First-principles data

## gas-phase EI fragmentation TiF2(OH) + e⁻ → [TiF(OH)]⁺ + F + 2e⁻
ωB97M-V//ωB97X-D3(BJ) results
remark: not checked against measurements
thermochemical threshold E_th(0 K): 13.58 eV

## dissociative electron attachment to gas-phase TeO2Br2 yielding O⁻ and TeOBr2
r2SCAN-D4//ωB97X-D3(BJ) results
remark: not checked against measurements
thermochemical threshold E_th(0 K): 0.67 eV

## gas-phase dissociative ionization e⁻ + Mo(Me-amd) → Mo⁺ + Me-amd + 2 e⁻, Me-amd: N,N'-dimethylacetamidinato
PBE0-D3(BJ)//ωB97X-D3(BJ) results
remark: not checked against measurements
thermochemical threshold E_th(0 K): 9.75 eV

## gas-phase dissociative ionization e⁻ + Mo(NMe2)2 → Mo(NMe2) + NMe2⁺ + 2 e⁻
PBE0-D3(BJ)//ωB97X-D3(BJ) results
remark: not checked against measurements; a ground state's spin is unsure; the ion is taken intact, though it has a lower isomer
thermochemical threshold E_th(0 K): 11.77 eV

## gas-phase dissociative electron attachment e⁻ + InMeI2 → InI2 + CH3⁻
PBE0-D3(BJ)//ωB97X-D3(BJ) results
remark: not checked against measurements
thermochemical threshold E_th(0 K): 2.48 eV

## dissociative electron attachment to gas-phase VOCl yielding O⁻ and VCl
CCSD(T)//ωB97X-D3(BJ) results
remark: not checked against measurements; some of this molecule's thresholds have a large triples correction
thermochemical threshold E_th(0 K): 5.41 eV

## gas-phase dissociative ionization e⁻ + SnCl4(NCMe) → SnCl3(NCMe)⁺ + Cl + 2 e⁻, NCMe: acetonitrile
ωB97M-V//ωB97X-D3(BJ) results
remark: not checked against measurements
thermochemical threshold E_th(0 K): 10.16 eV

## gas-phase EI fragmentation B(OH2) + e⁻ → [H2O]⁺ + B + 2e⁻
r2SCAN-D4//ωB97X-D3(BJ) results
remark: not checked against measurements; the neutral has a lower form
thermochemical threshold E_th(0 K): 12.73 eV

## PF3⁻ + Ag DEA channel of gaseous Ag(PF3)
CCSD(T)//ωB97X-D3(BJ) results
remark: not checked against measurements
thermochemical threshold E_th(0 K): 0.49 eV

## WCl2⁻ formation by electron attachment to gas-phase WHCl2 with loss of a neutral hydrogen atom
r2SCAN-D4//ωB97X-D3(BJ) results
remark: not checked against measurements; a ground state's spin is unsure
thermochemical threshold E_th(0 K): 1.31 eV

## gas-phase ion-pair formation e⁻ + Rh(MeCp)(cod) → Rh(MeCp)⁻ + cod⁺ + e⁻, cod: 1,5-cyclooctadiene
r2SCAN-D4//ωB97X-D3(BJ) results
remark: not checked against measurements; the double hybrid and the other functionals disagree
thermochemical threshold E_th(0 K): 11.44 eV

## dipolar dissociation (DD) channel e⁻ + CHFI → H⁻ + [CFI]⁺ + e⁻ (gas phase)
r2SCAN-D4//ωB97X-D3(BJ) results
remark: not checked against measurements
thermochemical threshold E_th(0 K): 11.88 eV

## gas-phase reaction e + ZrO(OH) → Zr(OH) + O⁺ + 2e
r2SCAN-D4//ωB97X-D3(BJ) results
remark: not checked against measurements
thermochemical threshold E_th(0 K): 21.63 eV

## gas-phase dissociative ionization e⁻ + SiH2F(NsBu2) → SiH2(NsBu2)⁺ + F + 2 e⁻
PBE0-D3(BJ)//ωB97X-D3(BJ) results
remark: not checked against measurements
thermochemical threshold E_th(0 K): 12.39 eV

## gas-phase dissociative ionization e⁻ + MeSH → CH3⁺ + SH + 2 e⁻, parent molecule: methanethiol
CCSD(T)//ωB97X-D3(BJ) results
remark: not checked against measurements
thermochemical threshold E_th(0 K): 12.90 eV

## gas-phase dissociative electron attachment e⁻ + P(OMe) → P + OCH3⁻
B2GP-PLYP-D3(BJ)//ωB97X-D3(BJ) results
remark: not checked against measurements
thermochemical threshold E_th(0 K): 1.77 eV

## the gas-phase ion-pair formation e⁻ + CuF(vtms) → Cu(vtms)⁺ (rearranged) + F⁻ + e⁻, vtms: vinyltrimethylsilane
ωB97M-V//ωB97X-D3(BJ) results
remark: not checked against measurements
thermochemical threshold E_th(0 K): 7.73 eV

## the gas-phase dissociative electron attachment e⁻ + MoOCl2 → MoOCl⁻ + Cl
CCSD(T)//ωB97X-D3(BJ) results
remark: not checked against measurements; some of this molecule's thresholds have a large triples correction; a ground state's spin is unsure
thermochemical threshold E_th(0 K): 2.84 eV

## electron-impact ion-pair formation of Pb⁺ and Cl⁻ from gas-phase PbCl
ωB97M-V//ωB97X-D3(BJ) results
remark: not checked against measurements
thermochemical threshold E_th(0 K): 6.64 eV

## gas-phase ion-pair formation e⁻ + InCpMe2 → InCpMe⁺ + CH3⁻ + e⁻
PBE0-D3(BJ)//ωB97X-D3(BJ) results
remark: not checked against measurements
thermochemical threshold E_th(0 K): 8.34 eV

## gas-phase dissociative ionization e⁻ + AlMeCl2 → AlMeCl⁺ + Cl + 2 e⁻
B2GP-PLYP-D3(BJ)//ωB97X-D3(BJ) results
remark: not checked against measurements
thermochemical threshold E_th(0 K): 11.96 eV

## the gas-phase ion-pair formation e⁻ + BiBr3 → BiBr2⁺ + Br⁻ + e⁻
PBE0-D3(BJ)//ωB97X-D3(BJ) results
remark: not checked against measurements
thermochemical threshold E_th(0 K): 7.40 eV

## WCl4⁻ formation by electron attachment to gas-phase WSCl4 with loss of a neutral sulfur atom
B2GP-PLYP-D3(BJ)//ωB97X-D3(BJ) results
remark: not checked against measurements
thermochemical threshold E_th(0 K): 2.36 eV

## gas-phase dissociative ionization e⁻ + InF3(NHMe2) → InF2(NHMe2)⁺ + F + 2 e⁻
ωB97M-V//ωB97X-D3(BJ) results
remark: not checked against measurements
thermochemical threshold E_th(0 K): 12.05 eV

## GaH2(CO)⁻ formation by electron attachment to gas-phase GaH3(CO) with loss of a neutral hydrogen atom
PBE0-D3(BJ)//ωB97X-D3(BJ) results
remark: not checked against measurements
thermochemical threshold E_th(0 K): 1.79 eV

## gas-phase EI fragmentation GeH2I2 + e⁻ → [GeH2I]⁺ + I + 2e⁻
B2GP-PLYP-D3(BJ)//ωB97X-D3(BJ) results
remark: not checked against measurements
thermochemical threshold E_th(0 K): 10.36 eV

## gas-phase dissociative ionization e⁻ + RuCpCl(CO)2 → RuCp(CO)2⁺ + Cl + 2 e⁻
ωB97M-V//ωB97X-D3(BJ) results
remark: not checked against measurements
thermochemical threshold E_th(0 K): 10.15 eV

## the gas-phase dissociative ionization e⁻ + Ge(allyl)Cl3 → GeCl3 + allyl⁺ + 2 e⁻
r2SCAN-D4//ωB97X-D3(BJ) results
remark: not checked against measurements
thermochemical threshold E_th(0 K): 10.63 eV

## gas-phase dissociative electron attachment e⁻ + Te(SiMe3)F → TeF + SiMe3⁻
ωB97M-V//ωB97X-D3(BJ) results
remark: not checked against measurements
thermochemical threshold E_th(0 K): 1.95 eV

## dissociative electron attachment to gas-phase NiOBr yielding Br⁻ and NiO
ωB97M-V//ωB97X-D3(BJ) results
remark: not checked against measurements
thermochemical threshold E_th(0 K): -0.30 eV

## the gas-phase dissociative electron attachment e⁻ + Pd(OH) → Pd⁻ + OH
ωB97M-V//ωB97X-D3(BJ) results
remark: not checked against measurements
thermochemical threshold E_th(0 K): 1.98 eV

## gas-phase dissociative electron attachment e⁻ + CoCl(tmeda) → Co(tmeda)⁻ (as loosely held pieces) + Cl, tmeda: tetramethylethylenediamine
ωB97M-V//ωB97X-D3(BJ) results
remark: not checked against measurements
thermochemical threshold E_th(0 K): 5.05 eV